crystal & symmetry & case & functional & median mean free path of heat carriers [nm] & median velocity of the phonons responsible for heat conduction [km s⁻¹] & thermal-conductivity-weighted median phonon lifetime [ps] \\
\hline
Li$_{3}$As & No. 194 & at 300 K & r²SCAN & 14 & 3.2 & 4.2 \\
VUBa$_{3}$S$_{6}$ & No. 167 & at 300 K & r2SCAN+rVV10 & 41 & 2.4 & 14 \\
LaYO3 & P21/m & at 300 K & r²SCAN & 54 & 2.9 & 18 \\
GaMgAgTe$_{3}$ & No. 8 & at 300 K & r2SCAN+rVV10 & 48 & 1.7 & 28 \\
MoPO4 & Cmcm & 300 K & r2SCAN+U & 110 & 3.7 & 23 \\
ZnLi$_{2}$GeO$_{4}$ & No. 7 & at 600 K & r²SCAN & 44 & 3.1 & 12 \\
InLiSi$_{2}$O$_{6}$ pyroxene & - & at 300 K & r²SCAN & 40 & 3.6 & 11 \\
MnP$_{2}$S$_{6}$ & No. 5 & at 300 K & r2SCAN+rVV10 & 71 & 3.1 & 20 \\
MgSiF$_{6}$ & No. 148 & at 300 K & r²SCAN & 29 & 3.2 & 7.7 \\
HgNH$_{2}$Cl & No. 51 & at 300 K & r2SCAN+rVV10 & 9.0 & 1.9 & 4.7 \\
KCuZrS3 & Cmcm & at 300 K & r²SCAN & 12 & 2.6 & 5.5 \\
MgO & No. 166 & at 600 K & r²SCAN & 4.7 & 4.7 & 1.0 \\
SnZrMnO$_{6}$ & No. 102 & at 600 K & r2SCAN+U & 19 & 3.7 & 4.4 \\
RhScLa$_{2}$O$_{6}$ & No. 14 & at 300 K & r²SCAN & 71 & 3.1 & 18 \\
Ba3SrRu2O9 & P-3m1 & at 300 K & r²SCAN & 7.2 & 2.4 & 3.5 \\
V$_{4}$CaO$_{9}$ & No. 85 & at 600 K & r2SCAN+U & 20 & 3.2 & 4.8 \\
PdNb$_{2}$Se$_{2}$S$_{4}$ & No. 12 & at 600 K & r2SCAN+rVV10 & 38 & 2.7 & 12 \\
Sn$_{2}$MgCa$_{3}$ & No. 72 & at 600 K & r²SCAN & 12 & 2.4 & 4.5 \\
Al$_{5}$O$_{9}$B & No. 36 & at 600 K & r²SCAN & 25 & 4.9 & 3.9 \\
full-Heusler FeCo$_{2}$Si & - & at 300 K & r²SCAN & 29 & 3.2 & 10 \\
AlGaCa$_{2}$O$_{5}$ & No. 46 & at 600 K & r²SCAN & 15 & 4.1 & 2.9 \\
TlP5 & Pmc21 & at 300 K & r²SCAN & 4.1 & 1.8 & 2.2 \\
InCuSe$_{2}$ & No. 156 & at 300 K & r2SCAN+rVV10 & 56 & 1.7 & 33 \\
lead-tin yellow type I (SnPb$_{2}$O$_{4}$) & No. 135 & at 600 K & r²SCAN & 22 & 1.8 & 12 \\